Computed values

At the GW (G0W0 from r2SCAN) level, tetragonal GaCuCl4 (I-4) shows a theoretical minimum direct energy gap of 3.835 eV.
According to HSE06+D3(BJ), monoclinic silicon(IV) fluoride (C2/c) has a me* of 0.64 mₑ.
At the rVV10 level, AsOF (P21) shows a lattice parameter along the a axis of 4.000 Å, a b of 4.503 Å, a cell length c of 5.542 Å, a mass density of 3.675 g/cc, an average nearest-neighbor distance ⟨dNN⟩ of 1.823 Å and a β angle of the conventional unit cell of 95.64 degrees.
At the HISS level, triclinic CH3N3O2Se (P-1) (-0.8% (010) biaxial strain) shows a theoretical band-gap energy of 5.80 eV.
According to BEEF-vdW, orthorhombic Cd2CaSSe2 (Imm2) has an orientationally averaged effective hole mass (harmonic average) of 1.406 mₑ.
According to mBJ, AlBNP (C2/m) (at 5 GPa) has an orientationally averaged effective hole mass (harmonic average) of 0.707 mₑ.
According to RPA@r2SCAN, tetragonal WNb (P4/nmm) has an E − E(Fd-3m ordering) of 21.61 meV per atom.
According to DFT (PBEsol), tetragonal ordered Mg0.2Zn0.8S0.2Se0.8 (I-4m2) (in the unit cell of CdZn4SSe4) has an average nearest-neighbor distance ⟨dNN⟩ of 2.438 Å and an average distance from the Mg site to its 4 nearest neighbors of 2.558 Å.
According to DFT (PBEsol), rhombohedral Ge7Si2C (R3m) (at 6 gigapascals) has a mean density of states in a window of roughly ±0.2 eV centred on EF of 0.112 states/eV per atom.
At the r2SCAN+D3(BJ) level, ScI3 (P63/m) (started as P63) shows a volume of 41.8 Å³ per atom.
According to OFR2, monoclinic Co3FeB4 (Pm) (uniaxial strain ε = -0.75% along [010]) has a total magnetic moment per atom of 0.12 μB/atom.
At the r2SCAN meta-GGA level, monoclinic RhCo6 (C2/m) shows a volume of 11.4 Å³ per atom.
At the r2SCAN meta-GGA level, orthorhombic plutonium disilicide (Cmmm) shows a ΔHf of -0.63 eV/atom.
At the r2SCAN meta-GGA level, Mg2Al3GaTe8 (C2) shows a ΔHf of -0.68 eV/atom.
At the rev-vdW-DF2 level, trigonal ordered HfPtS1.5Se2.5 (P3m1) (uniaxial strain ε = +1% along [1-100]) shows a volume of 22.4 Å³ per atom.
At the GFN1-xTB (tight binding) level, trigonal Ge4SiC (P3m1) (at 15 gigapascals) shows a volume of 17.2 Å³ per atom.